First-principles data

Al5P3Sb2 (Imm2) was studied in HISS, where its calculated smallest valence-to-conduction band gap at the same k-point equals 1.645 eV.

a (101)-oriented GaMg4Sn surface (P4/mmm) (7.6-Å-thick slab) was studied in HISS, where its mean density of states in a window of roughly ±0.2 eV centred on EF equals 0.482 states/eV per atom.

Mg4SeTe3 (R3m) was studied in DFT-r2SCAN, where its volume per atom equals 31.7 Å3/atom.

Within DFT-r2SCAN, Br substituting for Se in Cd6SeTe5 (P1) (substituted fraction x = 1/4) is found to have a unit-cell parameter a of 4.630 angstrom, a b of 7.501 angstrom, a unit cell dimension c of 12.19 angstrom, an average distance from the dopant site to its 4 nearest neighbors of 2.958 angstrom and a relative change in volume per atom of 1.431 %.